Ni2Al5 in R-3m, (11-20) surface, 7.1 Å film
functional: DFT (PBE)
surface energy: 1.29 J m⁻²

tetragonal PtNiSi2(1 1 0) slab in P4mm, d_slab = 9.2 Å
functional: revPBE
remark: doubtful: it includes the strain energy of another functional's geometry
surface energy: 0.66 J m⁻²